When Pt3O4 (Pm-3n) is calculated with r2SCAN+rVV10, the average volume per atom is 12.4 Å³ per atom.